Calculated properties

| compound | case | theory | remark | result |
|---|---|---|---|---|
| α-quartz SiO2(0001) with 9.7 geminal silanols per nm², after adding 5.6 HCl per nm² | one impact of a neutral 25 eV Ar atom, incident along the normal, on a line that passes 1.41 Å from Cl 2.6 Å above the top and 1.92 Å from H 2.7 Å above the top, slab at 0 K, at the moment of the greatest force on the projectile | r2SCAN molecular dynamics | one trajectory, not a mean | force on the projectile 17.3 eV/Å; distance from the projectile to the nearest Cl atom 1.96 Å; depth of the projectile (below the host's highest atom, negative above it) -3.62 Å |
| bare monoclinic HfO2(-111) slab | one impact of a neutral 25 eV Ne atom, incident along the normal, on a line that passes 0.80 Å from O 1.2 Å below the top and 1.59 Å from Hf 1.2 Å below the top, slab at 0 K, at the moment of the greatest force on the projectile | r2SCAN molecular dynamics | one trajectory, not a mean | force on the projectile 31.7 eV/Å; distance from the projectile to the nearest O atom 1.43 Å; depth of the projectile (below the host's highest atom, negative above it) 0.28 Å; kinetic energy of the projectile 10.04 eV |
| bare TiN(100) | one impact of a neutral 25 eV F atom, incident along the normal, aimed at a point 0.1 Å from the highest Ti atom, on a line that passes 0.10 Å from Ti 0.2 Å below the top and 0.10 Å from N 2.2 Å below the top, slab at 0 K, at the moment of the greatest force on the projectile | r2SCAN molecular dynamics | one trajectory, not a mean | force on the projectile 114.1 eV/Å; distance from the projectile to the nearest Ti atom 1.10 Å; depth of the projectile (below the host's highest atom, negative above it) -0.90 Å; kinetic energy of the projectile 1.84 eV |
| GaN(0001) with three Cl for every four top Ga atoms | one impact of a neutral 35 eV Ar atom, incident along the normal, aimed at a point 0.1 Å from the highest atom, which is Cl, on a line that passes 0.13 Å from Cl 2.1 Å above the top and 0.40 Å from Ga at the top, slab at 0 K, at the moment of the greatest force on the projectile | r2SCAN molecular dynamics | one trajectory, not a mean | force on the projectile 49.7 eV/Å; distance from the projectile to the nearest Cl atom 1.48 Å; depth of the projectile (below the host's highest atom, negative above it) -3.34 Å; kinetic energy of the projectile 9.59 eV |